{"compound": "Co atom inserted into amorphous MgSiO3", "system": "EF = (E_VBM + E_CBM)/2", "method": "HSE06 on r²SCAN geometries", "remark": "not checked against measurements; a learned potential made the glass", "minimum-energy charge state q [e]": 2}
{"compound": "Ni atom inserted into amorphous TiO2", "system": "EF = (E_VBM + E_CBM)/2", "method": "HSE06 on r²SCAN geometries", "remark": "not checked against measurements; a learned potential made the glass", "minimum-energy charge state q [e]": 2}
{"compound": "SiC", "space_group": "F-43m", "system": "As on Si's site at the C core of the 90° Shockley partial, Burgers vector 1/6⟨112⟩, line along ⟨110⟩, glide plane (111), core structure: glide set, with the double-period reconstruction, one defect per 12.3 Å of line", "method": "HSE06 on r²SCAN geometries", "remark": "not checked against measurements", "most stable charge state at the dislocation core with the Fermi level at mid-gap [e]": 1, "ground-state charge of the defect in bulk material away from the dislocation, EF at the middle of the band gap [e]": 1}
{"compound": "Zn atom inserted into amorphous GeO2", "system": "EF = (E_VBM + E_CBM)/2", "method": "HSE06 on r²SCAN geometries", "remark": "not checked against measurements; a learned potential made the glass", "minimum-energy charge state q [e]": 2}